First-principles data

bare Cu(111) surface, tricarbonyl(trimethylenemethane)ruthenium adsorbed, slab cell with a surface area of 0.88 nm² | r2SCAN+rVV10 (remark: a lower, reacted state exists) | shortest distance from the molecule's C to the surface's Cu: 1.97 angstrom | shortest distance from the molecule's Ru to the surface's Cu: 2.80 angstrom | Δd_max(Ru–C)/d0 upon adsorption: 7 % | Bader charge of the adsorbate: -0.49 e
bare Ru(0001) surface, TiBr4 adsorbed on a full inhibitor layer of butanethiol (bound by BuSH → C4H9S* + ½ H2; 5.7 per nm²), slab cell with a surface area of 1.57 nm² | r2SCAN+rVV10 | closest Br···H contact, Br of the molecule to H of an inhibitor: 2.94 angstrom | vertical position of the precursor's Ti atom relative to the topmost non-hydrogen atom of the unperturbed layer, positive above: 3.0 angstrom | Bader charge of the adsorbate: -0.37 e
amorphous HfO2 with 6.7 OH per nm², reaction HfCl4 → HfCl3* + Cl* at a full inhibitor layer of dichlorodimethylsilane (bound by SiMe2Cl2 + H* → SiC2H6Cl* + HCl; 3.3 per nm²), 1.19 nm² cell, gas at 10 Pa | transition-state theory on HSE06-D3(BJ)//r2SCAN+rVV10 (remark: not checked against measurements; an unconfirmed saddle; one patch of a glass that a learned potential made; the product can fall back, so it assumes a further step that takes 1 s; with estimated vibrations) | log10(net TOF / s⁻¹) at 150 °C, without competing reactions: -18.6 | log10(net TOF / s⁻¹) at 250 °C, without competing reactions: -17.7 | log10(net TOF / s⁻¹) at 350 °C, without competing reactions: -17.0
amorphous SiO2 with a methylated surface, used as a model of SiOCH, having 2.8 Si-CH3 and 1.4 OH per square nanometer, H2 adsorbed on a full inhibitor layer of butyltrihydroxysilane (bound by Si(nBu)(OH)3 → SiC4H11O3* + H*; 2.8 per nm²), slab cell with a surface area of 1.45 nm² | optB88-vdW//r2SCAN+rVV10 (remark: r2SCAN+rVV10 missed its lab check on layers' densities and losses; one patch of a glass that a learned potential made; the slab may have a lower form) | molecular ΔE_ads (negative for binding): -0.12 eV
bare W(110) surface, HfCl4 adsorbed on a full inhibitor layer of (dimethylamino)dimethyl(3,3,3-trifluoropropyl)silane (bound by SiMe2(C2H4CF3)(NMe2) → SiC6H13NF3* + CH3*; 1.3 per nm²), slab cell with a surface area of 1.48 nm² | transition-state theory on optB88-vdW//r2SCAN+rVV10 (remark: not checked against measurements; the inhibitors move aside, over an unknown barrier; with estimated vibrations) | activation energy of non-dissociative desorption at 250 °C (Arrhenius): 1.56 eV | log10 of the rate coefficient for molecular desorption in s⁻¹ at 150 °C: -0.3 | log10 of the rate coefficient for molecular desorption in s⁻¹ at 250 °C: 3.3 | log10 of the rate coefficient for molecular desorption in s⁻¹ at 350 °C: 5.7
bare Ru(0001) versus amorphous SiO2 with 4.1 Si-CH3 per nm², initial uptake of (1-ethyl-1,4-cyclohexadiene)(ethylbenzene)ruthenium with no inhibitor, precursor pressure of 10 Pa | transition-state theory on r2SCAN+rVV10 (no better than guessing on published processes) (remark: this method missed its lab check on sticking probabilities; first steps on ideal surfaces, not a film's selectivity; one patch of a glass that a learned potential made; the slab may have a lower form; this approach missed its lab check on selectivity; uptake on Ru(0001) may be too high; uptake on methylated SiO2 is rough) | log10 of the uptake rate on Ru(0001) over that on methylated SiO2 (150 °C): 35.7 | log10 of the uptake rate on Ru(0001) over that on methylated SiO2 (250 °C): 30.4 | log10 of the uptake rate on Ru(0001) over that on methylated SiO2 (350 °C): 26.8
bare Pt(111) surface, reaction HfCl4 → HfCl3* + Cl* at a full inhibitor layer of butylphosphonic acid (bound by BuPO3H2 → PC4H10O3* + ½ H2; 4.8 per nm²), less one molecule per cell,, cell footprint 1.67 nm², gas pressure set to 10 Pa | transition-state theory on optB88-vdW//r2SCAN+rVV10 (remark: not checked against measurements; an unconfirmed saddle; the product can fall back, so it assumes a further step that takes 1 s; the reference layer relaxed to a lower form; with estimated vibrations) | log10(net TOF / s⁻¹) at 150 °C, without competing reactions: -3.6 | log10(net TOF / s⁻¹) at 250 °C, without competing reactions: -2.7 | log10(net TOF / s⁻¹) at 350 °C, without competing reactions: -2.1
bare TiN(100), reaction [C5H7O2]* + Zr(NMe2)4 → NMe2* + [C5H7O2]Zr(NMe2)3* (Zr(NMe2)4 = tetrakis(dimethylamido)zirconium) at a full inhibitor layer of acetylacetone (enol) (bound by Hacac → C5H7O2* + ½ H2; 3.4 per nm²), less one molecule per cell,, 1.78 nm² cell, gas at 10 Pa | transition-state theory on r2SCAN+rVV10 (remark: not checked against measurements; from a constrained structure, not a true saddle; the top may be a constrained point on the way into the layer; with estimated vibrations) | Arrhenius activation energy for reaction from the adsorbed state (250 °C): 1.54 eV | log10[k(250 °C)/s⁻¹] for the adsorbed precursor state reacting: -7.4 | log10 of the one-way (forward) rate per site in s⁻¹ at 250 °C, with no reverse reaction: -15.8
model native oxide of Mo: a-MoO3, 4.1 OH nm⁻², reaction O-[C6H11]* + Hf(NMe2)4 → O-Hf(NMe2)3* + [C6H11]NMe2 (Hf(NMe2)4 = tetrakis(dimethylamido)hafnium) at a full inhibitor layer of 3-hexyne (bound by hexyne + H* → C6H11*; 2.7 per nm²), cell footprint 1.46 nm², gas pressure set to 10 Pa | transition-state theory on r2SCAN+rVV10 (remark: not checked against measurements; a higher saddle may lie on the way; a structure isn't fully relaxed; from a constrained structure, not a true saddle; its electronic state is in doubt; one patch of a glass that a learned potential made; other bonds change too; the true top may be higher; with estimated vibrations) | lg of the reactive collision probability at the surface at 250 °C: 0.0
bare Mo(110) surface, reaction Hf(MeCp)2Me2 → HfC12H13* + H* + CH3* + CH3* (in which further bonds part too; Hf(MeCp)2Me2 = dimethylbis(methylcyclopentadienyl)hafnium), slab cell with a surface area of 1.12 nm² | rev-vdW-DF2//r2SCAN+rVV10 (remark: not checked against measurements; other bonds change too) | ΔE_rxn (separated reactants → adsorbed products): -3.68 eV
NH2/NH-terminated amorphous Si3N4 (4.3 NH2/nm², 4.3 NH/nm²), reaction NH2* + OctPO3H2 → C8H18O3P* + NH3 (OctPO3H2 = octylphosphonic acid), cell footprint 2.33 nm², gas pressure set to 10 Pa | transition-state theory on ωB97M-V//r2SCAN+rVV10 (remark: not checked against measurements; its edge-sharing tetrahedra may be unusually reactive; one patch of a glass that a learned potential made; other bonds change too; the slab has a lower form) | decadic logarithm of the rate constant for release of the gaseous product from the surface in s⁻¹ at 250 °C: 11.0
Si(100)(2×1) saturated with one OH/H pair per dimer (all OH on one side of the row), reaction Si-H* + RuCp2 → Si-Ru(C5H5)* + CpH (with further changes of bonds; RuCp2 = bis(cyclopentadienyl)ruthenium), slab cell with a surface area of 1.18 nm² | optB88-vdW//r2SCAN+rVV10 (remark: not checked against measurements) | reaction energy between isolated reactants and isolated products, surface annealed: 0.34 eV